1. neutral Hf atom interacting with a neutral Tl atom in vacuum, state: lowest found, energy reference: free atoms: scalar-relativistic MP2 (remark: not checked against measurements) pair interaction energy at an interatomic distance of 0.9 Å 524.7 eV, pair interaction energy at an interatomic distance of 1 Å 324.1 eV, pair interaction energy at an interatomic distance of 1.1 Å 205.9 eV
2. neutral Os atom interacting with a neutral Hg atom in vacuum, state: lowest found, energy reference: free atoms: scalar-relativistic Hartree-Fock (remark: not checked against measurements; lacks spin-orbit coupling, which matters here) pair interaction energy at an interatomic distance of 1.2 Å 141.7 eV, pair interaction energy at an interatomic distance of 1.3 Å 94.48 eV, pair interaction energy at an interatomic distance of 1.4 Å 64.15 eV, pair interaction energy at an interatomic distance of 1.5 Å 44.16 eV, pair interaction energy at an interatomic distance of 1.6 Å 30.84 eV, pair interaction energy at an interatomic distance of 1.8 Å 14.44 eV